{"compound": "individual Mo atom on an uncovered GaN(10-10) substrate", "method": "transition-state theory on HSE06//r²SCAN+rVV10 with r²SCAN+rVV10's prefactor", "remark": "the same calculation in r2SCAN+rVV10 missed its lab check on barriers; the adatom is metastable, as it's lower once it enters or rearranges the surface; assumes that the spin changes freely along the path", "hopping rate per path in the second easiest direction at 25 °C [s⁻¹]": 4.8e-11, "hopping rate per path in the second easiest direction at 100 °C [s⁻¹]": 3e-06, "hopping rate per path in the second easiest direction at 250 °C [s⁻¹]": 0.87, "hopping rate per path in the second easiest direction at 400 °C [s⁻¹]": 930}
{"compound": "reaction BC* → B* + C* on Al/Rh-terminated RhAl(110)", "method": "RPBE//rev-vdW-DF2", "remark": "not checked against measurements", "energy of reaction with all species adsorbed separately [eV]": 0.87}
{"compound": "wurtzite Al0.67Sc0.33N with Zn on 12.5% of the cation sites and compensating vacancies on 4.17% of the N sites", "system": "0 GPa, Al26Sc16Zn6N46 quasirandom supercell, single configuration", "method": "HSE06", "remark": "the same calculation in r2SCAN+rVV10 missed its lab check", "ordinary component of the high-frequency dielectric tensor, E ⊥ c": 4.91, "ε_∞ parallel to c": 5.19}
{"compound": "bare W(110) surface", "system": "C atom (in C3H9Si; bonded to 3 H and Si) of reacted SiMe3Cl (split into C3H9Si (on W) and Cl (on W)), adsorbate coverage of 0.88 per nm²", "method": "r²SCAN on r²SCAN+rVV10 geometries", "remark": "other products may be lower", "ground-state QTAIM charge of C [e]": -0.74, "q_Bader(C) with the core hole (hole charge included) [e]": -1.40, "adsorbate's uptake of Bader electrons in response to core ionisation (overstates the charge transfer)": 0.59}
{"compound": "TiCl4 on rutile GeO2(110) with a fluorinated surface of 5.6 terminal and 5.6 bridging F per nm²", "system": "adsorbed as the whole molecule, 0.93 per square nanometre", "method": "ωB97M-V//r²SCAN+rVV10", "remark": "not checked against measurements; depends on the slab's thickness", "E_ad (negative values indicate attraction to the surface) [eV]": -0.42}
{"compound": "InGaZnO4 in a low-density amorphous state at 5.24 g/cm³", "system": "Zn atom (bonded to 4 O; 3.90 Å from the defect) at an O vacancy holding two H (charge 0; as two H on metals; the missing O was bonded to 2 In and 2 Zn; nearest metals Zn at 2.1 Å, In at 2.2 Å, Zn at 2.6 Å, In at 3.2 Å and Ga at 3.4 Å)", "method": "r2SCAN", "remark": "such values missed their lab check; a learned potential made the glass; includes a lasting rearrangement of the glass", "⁶⁷Zn C_Q [MHz]": -33.2, "quadrupolar asymmetry": 0.64}
{"compound": "amorphous hydrogenated silicon carbide (a-SiC:H) containing 42 at.% hydrogen (Si40C44H60 model)", "system": "reaction Si-C + NH3 → Si-NH2 + H-C of one molecule with one Si-C bond, single typical site, bond length 1.91 Å, first shell of target Si: 4 C, of leaving C: 1 H and 3 Si, angles to the bond at C: 107°, 111°, 115°", "method": "transition-state theory on r²SCAN+rVV10", "remark": "not checked against measurements; the glass is a bond-switching model; no tunnelling or back reaction", "lg A at 900 °C (prefactor A in s⁻¹, incl. ZPVE contribution)": 13.7}
{"compound": "OH-terminated α-cristobalite SiO2(101) (4.9 single silanols/nm²)", "system": "etch step (*CH2)(*O)2SiF + HF(g) → (*O)2SiF2 + *CH3 (HF breaking the Si-C back bond; CH2 in place of one of the site's O neighbours), 1.63 nm^2 surface supercell", "method": "r²SCAN+rVV10", "ZPE correction to E_a (from the adsorbed state) [eV]": -0.11, "ΔZPE‡ (separated reactants → TS) [eV]": -0.02, "zero-point vibrational energy correction to the adsorption energy before reaction [eV]": 0.08, "ΔZPE of reaction (separated reactants → product) [eV]": 0.13}
{"compound": "gas-phase reaction ScCp3 → ScCp2 + Cp", "method": "PBE0-D3(BJ)", "remark": "not checked against measurements", "molar enthalpy of reaction at 298 K [kJ mol⁻¹]": 289.0, "ΔrS at 298 K, 1 bar [J/(mol K)]": 241}
{"compound": "the reaction MoOCl3(g) + 3/2 CH3OH(g) → Mo(s) + 3/2 HCHO(g) + 1/2 O2(g) + 3 HCl(g)", "method": "ωB97M-V with measured sublimation enthalpies", "remark": "this method missed its lab check", "reaction enthalpy at 298 K [eV]": 3.07}
{"compound": "Sc_Al–O_N pair at the 180° (10-10) domain wall in wurtzite AlN", "system": "inversion boundary IDB* with zigzag structure, defect charge state +1, located at (0.333, 0.667, 0) and (-0.333, 0.333, 0) of the paraelectric parent cell, periodic wall area 185 Å² per defect, wall moved without bending", "method": "LDA on r²SCAN+rVV10 geometries", "remark": "not checked against measurements; the path didn't fully converge; uncorrected for its images' field, which can attract the wall", "overall barrier to wall passage through the defect, lower-barrier direction [eV]": 6.027, "overall DW propagation barrier across the defect site (harder direction) [eV]": 6.034}
{"compound": "AlN(10-10), with one NH2 on each top Al and one H on each top N, after adsorbing 8.6 HF per nm²", "system": "reaction HF(g) → HF(surface, split or whole), 0.93 nm^2 surface supercell", "method": "HSE06//r²SCAN+rVV10", "remark": "not checked against measurements; a rebuilt layer, which a real surface needn't reach", "average reaction energy from zero to this coverage [eV]": -1.62, "mean ΔE_rxn from 6.5 nm⁻² up to this coverage [eV]": -1.96}
{"compound": "pseudomorphic Ru on clean ZrN(100)", "method": "rev-vdW-DF2", "remark": "the same calculation in r2SCAN+rVV10 missed its lab check on wetting", "formation energy per atom of monolayer 1 relative to the unstrained bulk metal (negative = wetting) [eV]": 1.63, "energy per unit area to cover the bare substrate with one monolayer taken from the bulk metal [J m⁻²]": 2.49, "energy released per atom on forming the first monolayer from free gas-phase atoms (positive if exothermic) [eV]": 5.53}
{"compound": "gas-phase reaction Cu(nacnac)(PMe3) → Cu(nacnac) + PMe3", "system": "nacnac: N,N'-dimethyl-2,4-pentanediiminato", "method": "a collision-limit estimate on ωB97M-V//PBE0-D3(BJ)", "remark": "not checked against measurements", "common logarithm of an upper bound on the high-pressure-limit rate constant in s⁻¹ at 200 °C": 3.3, "common logarithm of an upper bound on the high-pressure-limit rate constant in s⁻¹ at 300 °C": 6.0, "common logarithm of an upper bound on the high-pressure-limit rate constant in s⁻¹ at 400 °C": 7.8}
{"compound": "an O vacancy near the interface of amorphous Al2O3 on amorphous InGaZnO4", "system": "5.1 Å into the amorphous Al2O3 from interface 1, at a site bonded to 4 Al", "method": "HSE06", "remark": "one site in one model; shallow levels aren't counted; a nearby site is lower; a lower state of another sort isn't counted; a lower structure may be missing", "stable charge state across the a-InGaZnO4 band gap [e]": 2}
{"compound": "Mg substituting for Co at the Σ11 (113)[1-10] symmetric tilt grain boundary in fluorite CoSi2", "system": "one solute atom per 0.94 nm²", "method": "r2SCAN", "remark": "not checked against measurements; the host has moments that may be an artifact; the fracture surfaces are metastable", "ΔW_sep per solute atom (Rice-Wang), solute at the most stable site of either fracture surface, negative for embrittlement [eV]": -1.58, "ΔW_sep per unit area with the solute on its preferred fracture surface, at the most stable site [J m⁻²]": -0.27, "solute segregation energy to the free surface of CoSi2, substitutional bulk reference, most favourable site on either fracture surface (negative favours segregation) [eV]": -3.91}
{"compound": "layered hexagonal (held flat) AlN with B on 16.7% of the cation sites and Y on 16.7% of the cation sites", "system": "stress-free, one quasi-random Al32B8Y8N48 cell", "method": "HSE06 on r²SCAN+rVV10 geometries", "remark": "this method missed its lab check", "calculated bandgap energy (counting any defect levels) [eV]": 3.1}
{"compound": "diamond cubic silicon", "system": "interstitial Ge atom, charge +1, spin 1/2, about C3v symmetry, nucleus: Si with 4 Si at 2.34 to 2.49 Å and 1 Ge at 2.46 Å, 2.46 Å from the atom with the most spin, mean of 3 alike", "method": "PBEsol on HSE06 geometries", "remark": "this charge is never the stable one; probably depends on the cell's size", "∫(ρ↑ − ρ↓) dV over the atom's Voronoi cell [electrons]": 0.030}
{"compound": "orthorhombic Pd1 Si1 Zr1", "space_group": "Pnma", "system": "r2SCAN-relaxed structure, b < a < c", "method": "HSE06", "remark": "its Fermi surface is small, so slight doping could change this greatly", "ρ₀λ product along a (constant mean free path approximation) [×10⁻¹⁶ Ω m²]": 188, "b-axis ρ₀λ figure of merit in the constant-mean-free-path approximation [×10⁻¹⁶ Ω m²]": 121, "(ρ₀λ)_c, constant mean free path [×10⁻¹⁶ Ω m²]": 227, "resistivity-mean free path product ρλ in the constant-λ approximation (from the orientationally averaged conductivity) [×10⁻¹⁶ Ω m²]": 167}
{"compound": "Ru(C6H6)(chd) adsorbed on Ru(0001) precovered with 3.8 CO per nm²", "system": "1.59 nm² cell, chd: 1,3-cyclohexadiene", "method": "rev-vdW-DF2", "remark": "this method missed its lab check on clean surfaces", "adsorption energy, with more negative values meaning stronger binding [eV]": -2.03, "change in adsorption energy relative to the clean surface (positive = weaker binding) [eV]": -0.27}
{"compound": "vacant surface lattice site on (100)-oriented fcc Cu", "system": "surface reconstruction not considered", "method": "PBEsol", "remark": "the same calculation in r2SCAN missed its lab check on pure metals' adatoms", "saddle-point energy for migration relative to the initial site [eV]": 0.51, "activation energy of diffusion, formation plus migration [eV]": 1.14}
{"compound": "CH2CH adsorbed on Ru/Si-terminated CsCl-type RuSi(110)", "method": "RPBE//rev-vdW-DF2", "remark": "the same calculation in rev-vdW-DF2 missed its lab check", "ΔE_form (ref. CH4(g) and H2(g)) [eV]": 2.80}
{"compound": "a-Si3N4 surface bearing 4.3 NH2 groups and 4.3 NH groups per nm²", "system": "reaction N-H* + Mo(MeCp)(CO)2(NO) → N-Mo(CO)2(NO)* + MeCpH (Mo(MeCp)(CO)2(NO) = dicarbonyl(methylcyclopentadienyl)(nitrosyl)molybdenum) at a full inhibitor layer of acetylacetone (enol) (bound by Hacac + NH2* → C5H7O2* + NH3; 3.4 per nm²), 1.16 nm² supercell, gas pressure 10 Pa", "method": "transition-state theory on HSE06-D3(BJ)//r²SCAN+rVV10", "remark": "not checked against measurements; from a constrained structure, not a true saddle; its edge-sharing tetrahedra may be unusually reactive; one patch of a glass that a learned potential made; the final products' energy is unknown; the slab has a lower form; with estimated vibrations", "log10 of the site-normalised net rate (s⁻¹) at 150 °C, parallel reactions not considered": -63.4, "log10 of the site-normalised net rate (s⁻¹) at 250 °C, parallel reactions not considered": -51.8, "log10 of the site-normalised net rate (s⁻¹) at 350 °C, parallel reactions not considered": -43.8}
{"compound": "amorphous HfO2 surface bearing 6.7 OH groups per nm²", "system": "reaction O-H* + Hf(MeCp)2Me(OMe) → O-Hf(MeCp)2Me* + MeOH (Hf(MeCp)2Me(OMe) = methoxo(methyl)bis(methylcyclopentadienyl)hafnium) at a full inhibitor layer of bis(dimethylamino)dimethylsilane (bound by SiMe2(NMe2)2 + H* → SiC4H12N* + C2H7N; 1.7 per nm²), less one molecule per cell,, simulation cell cross-section 1.19 nm²", "method": "r²SCAN+rVV10", "remark": "not checked against measurements; a spectator ligand has slipped on or left its metal; one patch of a glass that a learned potential made", "reaction energy before product desorption, relative to the separated reactants [eV]": -0.43}
{"compound": "reaction cyclo[CH2CHCHCHCHCH]* → C6H6* + H* on Rh(111) precovered with 7.9 CO per nm²", "system": "cell cross-section 1.01 nm^2", "method": "r²SCAN+rVV10//rev-vdW-DF2", "remark": "not checked against measurements; the slab's lower magnetic state isn't used", "energy of reaction with all species adsorbed separately [eV]": -0.73}
{"compound": "alpha-Al2O3", "space_group": "R-3c", "system": "Mg on Al's site, charge -1, no free-carrier scattering, 1e20 defects/cm³, averaged over directions", "method": "PBEsol (partly with r²SCAN force constants) + T-matrix and Boltzmann transport", "remark": "the same calculation in r2SCAN missed its lab check on dopants that give free carriers; the defect's scattering is probably a little low", "κ_lat(200 K) [W/(m K)]": 66.4, "κ_lat(400 K) [W/(m K)]": 24.4, "κ_lat(600 K) [W/(m K)]": 15.5}
{"compound": "fcc Al(111) / Si-terminated fluorite CoSi2(111) junction", "system": "bottom layer named first, 7:4 surface-cell coincidence, residual strain ≤ 0.3%, close-packed rows at 19° to those of the preceding crystal", "method": "LAK + Landauer transport", "remark": "the same calculation in r2SCAN missed its lab check on sharp joins of pure metals; an idealized interface", "Sharvin-corrected specific resistance [fΩ m²]": 1.82, "electron reflection coefficient R (mean), bottom Al side incidence [%]": 73.8, "average reflection probability of electrons arriving from the overlying CoSi2 [%]": 56.6, "ballistic Landauer conductance per unit area [×10¹⁵ S/m²]": 0.3577}
{"compound": "TiI4 + CH3CH(CH3)OH → Ti(CH3CH(CH3)O)I3 + HI (protonolysis, gas phase)", "method": "r²SCAN-D4//ωB97X-D3(BJ)", "remark": "the same calculation in ωB97M-V missed its lab check on transition metals' reaction enthalpies", "enthalpy change from reactants to products at 298 K [kJ mol⁻¹]": -35.1}
{"compound": "the reaction IrCp(CO)2(g) + 3/2 Al(CH3)2Cl(g) → IrAl(s) + 1/2 AlCl3(g) + CpH(g) + 3/2 C2H2(g) + 2 CO(g) + 5/2 H2(g)", "method": "rev-vdW-DF2", "remark": "this method missed its lab check, putting depositions too far uphill", "ΔE_elec of reaction [eV]": 4.35, "Gibbs free energy of reaction at 200 °C and 1 bar partial pressure of each gas [eV]": 0.89, "Gibbs free energy of reaction at 300 °C and 1 bar partial pressure of each gas [eV]": 0.29, "Gibbs free energy of reaction at 400 °C and 1 bar partial pressure of each gas [eV]": -0.30}
{"compound": "Co(PF3)3* fragmentation step giving Co(PF3)2* + PF3* on a CoSi(100) slab with an Co/Si mixed termination", "method": "optB88-vdW//rev-vdW-DF2", "remark": "this method puts whole depositions too far uphill; a bond is so stretched that an adsorbate may be little more than its pieces", "energy of reaction with all species adsorbed separately [eV]": -1.08}
{"compound": "NbC", "space_group": "Fm-3m", "system": "Co on C's site", "method": "r2SCAN", "Co Bader charge [e]": -1.18, "atomic magnetic moment of cobalt [μB]": 0.0, "V_rel [Å3]": 6.4, "shortest Co-Nb interatomic distance [Å]": 2.36}
{"compound": "a-InGaZnO (In:Ga:Zn = 3:1:2)", "system": "O atom (of a hydroxyl; neighbours Zn at 2.07 Å (which has 4 O), In at 2.12 Å (5 O); H at 0.981 Å; 0.98 Å from the defect) at interstitial H (charge +1; as a hydroxyl; nearest metals Zn at 2.4 Å, In at 2.7 Å, In at 2.7 Å, In at 2.7 Å and Ga at 3.4 Å)", "method": "r²SCAN with a full core hole", "remark": "such values missed their lab check; a learned potential made the glass", "oxygen K-edge absorption threshold shift ΔE relative to the same atom in the absence of the defect [eV]": 2.27, "O K-edge absorption centroid shift relative to the same atom without the defect [eV]": 1.15}